First-principles data

AFQMC on cohesion (with the RPA's size correction) gives calcium selenate in I4_1/a, No. 88 an auxiliary-field QMC cohesive energy E_coh of 4.448 eV/atom and a relative correlation contribution to the cohesive energy of 48 %.
AFQMC on cohesion (with the RPA's size correction) predicts that AlGa3N4 in Pm, No. 6 has an auxiliary-field QMC cohesive energy E_coh of 4.90 eV/atom and a relative correlation contribution to the cohesive energy of 42.4 %.
AFQMC on cohesion (with the RPA's size correction) predicts that ZnAlSbTe in R3m has an auxiliary-field QMC cohesive energy E_coh of 2.98 eV/atom and a relative correlation contribution to the cohesive energy of 46.5 %.
AFQMC on cohesion (with the RPA's size correction) predicts that CuInMg2S4 in I-42m, No. 121 has an auxiliary-field QMC cohesive energy E_coh of 3.85 eV/atom and a relative correlation contribution to the cohesive energy of 36 %.
AFQMC on cohesion (with the RPA's size correction) gives HgBeTe2 in I-42d an auxiliary-field QMC cohesive energy E_coh of 2.542 eV/atom and a relative correlation contribution to the cohesive energy of 47 %.
AFQMC on cohesion (with the RPA's size correction) gives AsInSi in Imm2, No. 44 an auxiliary-field QMC cohesive energy E_coh of 3.57 eV/atom and a relative correlation contribution to the cohesive energy of 47.1 %.
AFQMC on cohesion (with the RPA's size correction) gives cubic perovskite thallium magnesium fluoride an auxiliary-field QMC cohesive energy E_coh of 4.336 eV/atom and a relative correlation contribution to the cohesive energy of 30 %.
AFQMC on cohesion (with the RPA's size correction) gives AsK3O4 in I-42m, No. 121 an auxiliary-field QMC cohesive energy E_coh of 3.957 eV/atom and a relative correlation contribution to the cohesive energy of 45 %.
AFQMC on cohesion (with the RPA's size correction) predicts that AgBaFTe in P4/nmm, No. 129 has an auxiliary-field QMC cohesive energy E_coh of 4.16 eV/atom and a relative correlation contribution to the cohesive energy of 34 %.
AFQMC on cohesion (with the RPA's size correction) predicts that Cl6Cs2Si in Fm-3m, No. 225 has an auxiliary-field QMC cohesive energy E_coh of 3.47 eV/atom and a relative correlation contribution to the cohesive energy of 34.4 %.
AFQMC on cohesion (with the RPA's size correction) gives KPZn in P6_3/mmc, No. 194 an auxiliary-field QMC cohesive energy E_coh of 2.45 eV/atom and a relative correlation contribution to the cohesive energy of 50 %.
AFQMC on cohesion (with the RPA's size correction) predicts that barium zinc oxysulfide in Cmcm, No. 63 has an auxiliary-field QMC cohesive energy E_coh of 4.331 eV/atom and a relative correlation contribution to the cohesive energy of 36 %.
AFQMC on cohesion (with the RPA's size correction) predicts that CaB2C6 in Fmm2 has an auxiliary-field QMC cohesive energy E_coh of 6.73 eV/atom and a relative correlation contribution to the cohesive energy of 27 %.
AFQMC on cohesion (with the RPA's size correction) predicts that zinc-blende beryllium selenide in F-43m, No. 216 has an auxiliary-field QMC cohesive energy E_coh of 4.10 eV/atom and a relative correlation contribution to the cohesive energy of 29 %. Measurements on it find a cohesive energy of 725 kJ/mol (heats of formation).
AFQMC on cohesion (with the RPA's size correction) predicts that OSc2Se2 in C2/m, No. 12 has an auxiliary-field QMC cohesive energy E_coh of 5.68 eV/atom and a relative correlation contribution to the cohesive energy of 32 %.
AFQMC on cohesion (with the RPA's size correction) predicts that strontium disulfide in I4/mcm, No. 140 has an auxiliary-field QMC cohesive energy E_coh of 4.24 eV/atom and a relative correlation contribution to the cohesive energy of 37 %.
AFQMC on cohesion (with the RPA's size correction) predicts that Al2BiP in I-42d, No. 122 has an auxiliary-field QMC cohesive energy E_coh of 3.654 eV/atom and a relative correlation contribution to the cohesive energy of 46 %.
AFQMC on cohesion (with the RPA's size correction) gives Al3BN4 in Cm, No. 8 an auxiliary-field QMC cohesive energy E_coh of 5.83 eV/atom and a relative correlation contribution to the cohesive energy of 34.8 %.
AFQMC on cohesion (with the RPA's size correction) gives NaCl-type barium sulfide an auxiliary-field QMC cohesive energy E_coh of 4.898 eV/atom and a relative correlation contribution to the cohesive energy of 28 %. When BaS (Fm-3m) is measured, the cohesive energy is 4.7 eV per atom (from formation heats).
AFQMC on cohesion (with the RPA's size correction) gives ecandrewsite (zinc metatitanate) an auxiliary-field QMC cohesive energy E_coh of 5.491 eV/atom and a relative correlation contribution to the cohesive energy of 42 %.
AFQMC on cohesion (with the RPA's size correction) gives CaF6Sr2 in I4/mmm, No. 139 an auxiliary-field QMC cohesive energy E_coh of 5.353 eV/atom and a relative correlation contribution to the cohesive energy of 23 %.
AFQMC on cohesion (with the RPA's size correction) predicts that galena (lead sulfide) in Fm-3m, No. 225 has an auxiliary-field QMC cohesive energy E_coh of 3.776 eV/atom and a relative correlation contribution to the cohesive energy of 55 %. In experiments on it, the cohesive energy is 135.9 kcal/mol (NaCl type).
AFQMC on cohesion (with the RPA's size correction) gives As5BrCa8 in I-4, No. 82 an auxiliary-field QMC cohesive energy E_coh of 3.64 eV/atom and a relative correlation contribution to the cohesive energy of 38 %.
AFQMC on cohesion (with the RPA's size correction) predicts that KSTl in P2_1/m, No. 11 has an auxiliary-field QMC cohesive energy E_coh of 2.908 eV/atom and a relative correlation contribution to the cohesive energy of 44 %.